First-principles data

compound, space group, system, functional, remark, calculated smallest direct gap [eV], lab value
orthorhombic NaAgSe, No. 67, -, DD-RSH-CAM, -, 3.956, -
orthorhombic MgCd4Zn2Te7, No. 44, +2% uniaxial strain along [100], hybrid DFT (HSE06), -, 1.758, -
orthorhombic Na2ZnBr4, No. 65, -1% biaxial strain in the (001) plane, DFT (r2SCAN), -, 3.869, -
orthorhombic C3H20N4S10, No. 42, -, HSE06+D3(BJ), -, 2.518, -
trigonal CaZn7O8, No. 156, -, hybrid DFT (HSE06), -, 2.772, -
orthorhombic Ge3SeTe2, No. 59, -, hybrid DFT (HSE06), -, 0.754, -
monoclinic Cs5AuCl4, No. 12, -, r²SCAN-L, -, 3.681, -
orthorhombic ordered ZnS0.25Se0.75, No. 38, -1% uniaxial strain along [010], hybrid DFT (HSE06), -, 2.543, -
chalcopyrite AgGaS2, I-42d, +1.6% biaxial strain in the (110) plane, RS-DDH, -, 2.112, unstrained AgGaS2 (I-42d): band gap = 2.73 eV (direct)
trigonal CsLiZrF6, No. 149, -, evGW0@r²SCAN, -, 11.08, -
rhombohedral Al7As3Bi4, No. 160, -, DFT (r2SCAN), doubtful: the gap is so narrow that the bands may be crossed or inverted, 0.042, -
monoclinic Al2Se3S2, No. 8, "+2% uniaxial strain along [010], other dimensions held", vdW-DF-cx, -, 2.072, -
CaMgPH, R-3m, +1% biaxial strain in the (0001) plane, DD-PBE0, -, 3.196, -
monoclinic Bi3SbSe2Te4, No. 6, +1% biaxial strain in the (010) plane, GW (G0W0@r²SCAN), -, 0.644, -
tetragonal Pb4CdS5, No. 79, -, WC, -, 0.942, -
rhombohedral HfSeBr2, No. 160, -, RS-DDH, -, 3.499, -